Computed values

Formula  Space group  System  Theory  Remark  Result
ScInO3  Pnma  -  HSE  -  ω_max(Γ) of the simulation cell 674.9 cm⁻¹
ZrOsIrAl  F-43m  -  sX-LDA  -  calculated band gap Eg 0.33 eV
Ni2PdSi2  P4/mbm  -  SevenNet-0 (machine-learned potential)  -  enthalpy of formation -0.55 eV atom⁻¹
K2PtAs2  Cmcm  on the lattice of K2PtP2  GGA-PBEsol  without LO-TO splitting  highest phonon wavenumber at q = 0 (without LO–TO splitting) 280 cm⁻¹
VRuBi  F-43m  -  r2SCAN+SOC  -  average electron effective mass 0.57 m₀
Ca2CuO3  Immm  -  WC  -  D(E) averaged from about 0.4 eV below to about 0.4 eV above EF 0.136 states/eV per atom
AgCd2AlTe4  I-42m  +1.5% biaxial strain in the (001) plane  PET-OMAD-S (machine-learned potential)  without LO-TO splitting  highest phonon wavenumber at q = 0 (without LO–TO splitting) 296 cm⁻¹
NbMoSe2Te2  P3m1  -  optB88-vdW  -  D(E) averaged from about 0.2 eV below to about 0.2 eV above EF 0.568 states/eV per atom; maximum local spin moment 0.027 μ_B